Calculated properties

Compound & Symmetry & System & Theory & Band gap by PBE0 with 40% exact exchange [eV] \\
\hline
CdCrF₄ & #14 & share: 40 & PBE0 with 40% exact exchange & 4.61 \\